## Cs₂BaMg₂S₄ [C2/m, No. 12]
r2SCAN meta-GGA results
formation energy per atom: -1.8 eV/atom

## Ga₅P₂AsSb₂ [R3m, No. 160]
DFT (PBEsol) results
volume per atom: 24 Å³/atom

## GaAl4N5 [I-4]
HSE06 hybrid DFT results
theoretical band gap E_g: 4.6 eV

## HgPbSe₂ [Cm, No. 8], at 4 GPa
PET-OMat-S+D3(BJ) (machine-learned potential) results
volume per atom: 26 Å³/atom